Compound	Symmetry	System	Functional	Remark	Result
bare monoclinic ZrO2(001)	-	C atom (in C3H9Si; bonded to 3 H and Si; one of 3 alike) of reacted SiMe3Cl (split into C3H9Si (on O) and Cl (on Zr)), coverage 0.93 per nm²	HSE06 ΔSCF on r2SCAN+rVV10 geometries	not checked against measurements; the surface is metastable, as it has a lower form; other products may be lower	core-level C 1s binding-energy shift (relative to C bonded to 3 H and Si in gaseous SiMe3Cl) -0.90 eV
low-density amorphous InGaZnO4 (4.75 g/cm³)	-	mean spectrum of 8 random O atoms, no defects, quench #6, broadening = 1 eV, energy calibrated to expt. ZnO peak	r2SCAN with a full core hole	such values missed their lab check; a learned potential made the glass	onset of the O K-edge absorption (where the cross-section reaches 0.25 Mb) 531.52 eV; centroid of the O K-edge absorption (over 528 to 548 eV) 538.44 eV; peak energy of the O K-edge absorption (1st of 2 peaks) 533.9 eV; peak energy of the O K-edge absorption (2nd of 2 peaks) 538.8 eV
SiO2 film on the Si(001) substrate in model 2	-	O atom (bonded to 2 Si at 1.61 Å with an angle of 128°; 2.3 Å from the defect's centre; 0.1 Å into the amorphous SiO2 from the interface) at a regular Si-Si bond with added Cl (charge 0; spin moment 1 μB; 1.0 Å into the Si from the interface) in a stack	HSE06 ΔSCF	atoms' shifts narrowly missed their lab check; one small model of the interface; the mean of any spin-split line; the named bond stays whole, and another breaks	core-level O 1s binding-energy shift (relative to the mean line inside the amorphous SiO2 without the defect) -0.64 eV
w-ZnO:Ca with Ca at 25% of cation sites	-	(0001) film, +3% epitaxial strain, one Zn36Ca12O48 SQS supercell	DFT (r2SCAN)	not checked against measurements	longitudinal sound speed along c at open circuit 5.73 km/s
hydroxylated m-HfO2(-111) surface with terminal OH, bridging OH and H2O coverages of 2.3, 2.3 and 2.3 nm⁻²	-	C atom (in C12H33HfN4; bonded to 3 H and C; one of 4 alike) of reacted Hf(NEtMe)4 (turned into C12H33HfN4 (with H from the slab, on Hf and O)), adsorption density 0.76 nm⁻²	r2SCAN on r2SCAN+rVV10 geometries	other products may be lower	Bader charge of C (ground state) -0.03 e; Bader charge of C (with the core hole, counting its charge) -1.11 e; adsorbate's gain of Bader electrons with the core hole (which overstates the charge transfer) 0.13; range of the initial-state C 1s shifts over the like atoms (highest less lowest) 0.43 eV
diffusion of the pair of substitutional Cl and a vacancy on Al sites in bulk CsCl-type RhAl	-	-	DFT-PBEsol	not checked against measurements	migration barrier 2.15 eV
dissociation of TeH(NiPr2) into Te(NiPr2) and H in the gas phase	-	-	ωB97M-V//ωB97X-D3(BJ)	not checked against measurements	bond dissociation energy at 0 K 2.44 eV
gaseous Se(SiH3)Cl	-	name: chloro(silyl)selenium	binary-encounter-Bethe (BEB) theory on G0W0 levels//ωB97X-D3(BJ)	this method missed its lab check	peak total electron-impact ionization cross section 12.5 Å²
alpha-Al2O3	R-3c, No. 167	Hf_{Al}–C_{O}, lowest-energy configuration for each charge state	DD-r2SCAN	not checked against measurements	relaxation volume (charge 0) 15.4 Å³
Si0.5Ge0.5(100), with OH on each dimer's Si and H on its Ge, on alternate sides of the row	-	reaction O-H* + TiCl4 → O-TiCl3* + HCl (first ligand exchange), 1.22 nm² cell	HSE06-D3(BJ)//r2SCAN+rVV10 with a CCSD(T) cluster correction	r2SCAN+rVV10 missed its lab check on barriers; one random arrangement of the alloy	activation barrier (from the adsorbed state) 0.69 eV; transition-state energy (relative to the separated reactants) -0.32 eV; reverse barrier (from the adsorbed products) 0.56 eV; overall barrier (largest rise from any state to a later one, desorption included) 0.69 eV
bare InP (110) substrate	-	F atom (bonded to P of the surface) of reacted ClF3 (split into Cl (on In and P), 2 × F (on In) and F (on P)), adsorption density 0.68 nm⁻²	r2SCAN ΔSCF on r2SCAN+rVV10 geometries	its lab check passed, but had no case like this; other products may be lower	core-level F 1s binding energy (from the vacuum level of the adsorbate-free surface, calibrated to one measured line) 691.25 eV
clean (111) surface of copper	-	surface Cu atom (bonded to 9 Cu, and to I of the adsorbate; level with the adsorbate-free surface's top heavy atom; one of 8 alike) beside reacted GaI3 (split into GaI (on Cu) and 2 × I (on Cu)), adsorption density 1.14 nm⁻²	r2SCAN ΔSCF on r2SCAN+rVV10 geometries	its lab check passed, but had no case like this; other products may be lower	core-level Cu 2p3/2 binding energy (from the Fermi level, calibrated to one measured line) 932.70 eV; core-level Cu 2p3/2 binding-energy shift (relative to the substrate's own line) -0.10 eV; initial-state part of the Cu 2p3/2 shift (relative to the substrate's own line) -0.24 eV; final-state (screening) part of the Cu 2p3/2 shift (relative to the substrate's own line) 0.14 eV